Calculated properties

According to ωB97X-D3(BJ), the gas-phase proton-transfer reaction SiH2I2 + CH3SH → SiH2ISCH3 + HI has a Si-S distance (new bond, first product) of 2.10 Å, a Mayer bond order (MBO) of the newly formed Si–S bond in the first product of 1.20, a Hirshfeld atomic charge of silicon in product 1 of 0.26 e, a H–I internuclear separation for the new bond in the second-listed product of 1.61 Å and a Mayer bond order of the second product's new hydrogen–iodine bond of 0.99.
According to r2SCAN+rVV10, adsorbed Ni cluster of size n = 6 on Ir(111) (most favorable adsorption geometry found, cluster unreacted with the surface) (remark: this method missed its lab check) has an Eb/n relative to isolated adatoms (positive = attractive) of 0.37 eV, an energy cost of splitting off one atom as an isolated adatom of 0.64 eV, an E_form per atom (vs. bulk metal) of 0.41 eV, an Eb/n relative to isolated gas-phase atoms (positive = bound) of 4.43 eV, a splitting energy into 4-atom + 2-atom adsorbed clusters of 1.14 eV and a splitting energy into 3-atom + 3-atom adsorbed clusters of 0.78 eV.
According to HSE06, Si replacing one Sn atom in isolated 1L puckered SnS (remark: the same atoms are lower as another defect; such sites, shapes and spins missed their lab check) has a μ_spin, net, at charge +2 of 0.0 μ_B, a shortest Si–S bond length, charge state +2 of 2.03 Å, a q_Bader(Si), charge state +2 of 2.56 e, a μ_spin, net, at charge +1 of 1 μ_B, a shortest Si–S bond length, charge state +1 of 2.13 Å and a q_Bader(Si), charge state +1 of 1.95 e.
At the optB88-vdW//rev-vdW-DF2 level, *Hf(NH2)Cl2 → *Hf(NH)Cl2 + *H on the Hf/N-terminated HfN(100) facet (remark: this method puts whole depositions too far uphill) shows a ΔE_rxn (species adsorbed separately) of -0.45 eV.
According to r2SCAN, interstitial Ni in amorphous La2O3 (net charge +3, Fermi energy at midgap, cell average over ground-state sites) (remark: not checked against measurements; a learned potential made the glass; the glass settled further in some cells) has a solution energy relative to bulk Ni of 2.03 eV and a solution energy relative to a free nickel atom of -2.56 eV.
At the r2SCAN level, Ti2AlC (P63/mmc) (MAX-phase structure, in shear on (0001) along [1-100], other stresses relaxed) shows a strain energy at 12.2% shear strain of 66.0 meV per atom, a strain energy at 12.7% shear strain of 69.7 meV per atom, a strain energy at 13.1% shear strain of 73.3 meV per atom and a strain energy at 14% shear strain of 80.1 meV per atom.
According to rev-vdW-DF2, atomic I adsorbed on Ru(0001) precovered with 0.6 cymene per nm² (1.59 nm² cell, cymene: p-cymene) (remark: this method missed its lab check on clean surfaces; the clean surface's cell may differ in width) has a weakening of adsorption relative to the clean surface (positive if weaker) of 0.11 eV.
At the PBEsol on HSE06 geometries level, the complex formed by a Si-for-Al substitution and a Hf-for-Al substitution in sapphire (Al2O3) (charge +1, spin 1/2, about C3 symmetry, nucleus: Hf with 6 O at 2.04 to 2.07 Å, part of the defect, 2.7 Å from the atom with the most spin) (remark: this charge is never the stable one; the isotropic part lacks core polarization) shows an isotropic hyperfine coupling constant of ¹⁷⁷Hf of 4.15 MHz and a ¹⁷⁷Hf anisotropic hyperfine parameter b (A∥ = a + 2b) of 4.56 MHz.